DFT results

crystal	symmetry	theory	remark	result	experiment
Ba3 Sn2	I4/mmm	r2SCAN+rVV10	-	theoretical band gap 0.0 eV	-
Ca1 La1 Mg1 O6 Ta1 (110) surface	P2₁	DFT-r2SCAN	-	surface energy σ 1.4 J/m^2	-
Al1 Cl6 In3	Cmc2₁	r2SCAN+rVV10	-	magnetic moment 0.0 μ_B/atom	-
Be1 Hg2 Te3	Cc	DFT-HSE06	-	theoretical direct band gap 1.13 eV; ρ 7.27 g/cm^3; energy above the convex hull of competing phases 27 meV/atom	-
Sc5Sb4S	C2/m	Meep, on r2SCAN	-	extinction ratio of the wire-grid polariser at a wavelength of 365 nm 28.0 dB; wire-grid transmission for the passed polarisation at 365 nm 65 %	-
As3 Sn4	R3m	G₀W₀@r2SCAN	-	G0W0 electron lifetime at 2 eV 13.7 fs; inelastic mean free path of electrons at 2 eV from one-shot GW 9.9 nm; inelastic mean free path of electrons at 5 eV from one-shot GW 1.43 nm; quasihole lifetime at 2 eV from one-shot GW 11.9 fs; G0W0 hole inelastic mean free path at 2 eV 7.4 nm	-
kesterite Cu₂ZnSiTe₄	-	HSE06+D3	-	theoretical band gap 1.5 eV	Cu2ZnSiTe4 (tetragonal, I-42m): band gap = 1.47 eV
rock-salt strontium polonide	-	G₀W₀@r2SCAN	-	theoretical E_g^dir (G0W0, no excitonic effects) 3.08 eV	-
FeCo4Al3	P4/mmm	DFT-r2SCAN	-	formation enthalpy -0.4 eV/atom	-
Al1 Ge1 O3	P3̄1m	Slack's formula on r2SCAN's elastic constants	-	lattice thermal conductivity at room temperature from the Slack model 12.8 W/(m K)	-
Fe5 Sn1	P3̄m1	DFT-PBEsol	-	magnetic moment 1.9 μ_B/atom	-
Ho1 Pt4 (001) surface	Imma	DFT-r2SCAN	-	E_vac − E_F 4.7 eV	-
Cd4 H2 O5	P3̄m1	r2SCAN+D4	-	formation enthalpy -1.2 eV/atom	-
RbCu3Se2	P-3m1	DFT-HSE06	-	volume per atom 29 Å³ per atom	-
In3AsP2	Cc	DFT-r2SCAN	-	r2SCAN electron-phonon coupling constant λ at a doping of 0.1 holes per atom 0.27; r2SCAN ω_ln for hole doping of 0.1 per atom 13.1 meV; anisotropic T_c at a doping of 0.1 holes per atom (r2SCAN) 0.0 K; r2SCAN-calculated critical temperature for superconductivity at a hole doping level of 0.1 per atom 0.0 K	-
trinickel bis(arsenate)	Cmce	Boltzmann equation in the hybrid HSE06	without scattering by spins	ratio of κ_L along the most conductive direction to that along the least conductive at room temperature (Boltzmann transport, HSE06) 1.33; lowest directional lattice thermal conductivity at room temperature from the Boltzmann transport equation with HSE06 10.96 W/(m K); HSE06 lattice thermal conductivity κ_lat at room temperature, averaged over x, y and z 12.7 W/(m K)	-
Mo4 O15 Y2	P2₁/c	DFT-r2SCAN	-	ρ 3.98 g/cm^3; energy above the convex hull of competing phases -3 meV/atom; energy of cohesion 6.10 eV/atom	-
Hg1 Mg3 Te4 (102) surface	I4̄2m	r2SCAN+rVV10	-	ionization potential (IP) 5.8 eV	-
trinickel silicide	Pm3̄m	r2SCAN+rVV10	-	magnetic moment 0.0 μ_B/atom	-
Al3 Cu13	Amm2	DFT-r2SCAN	-	ρ 7.87 g/cm^3; energy above the convex hull of competing phases 29 meV/atom; energy of cohesion 3.96 eV/atom; DOS at the Fermi level 0.30 per eV per atom	-
layered perovskite Sr2RuO4	I4/mmm	revTPSS	-	formation enthalpy -2.1 eV/atom	-
F6 Mg1 Os1	R3̄	DFT-HSE06	-	theoretical band gap 2.2 eV	-
In2 Mg3 Se6	R3̄m	r2SCAN+rVV10	-	magnetic moment 0.0 μ_B/atom	-
Ag3 Cs1 Te3 (111) surface	Pm3̄n	DFT-r2SCAN	-	surface energy σ 0.2 J/m^2	-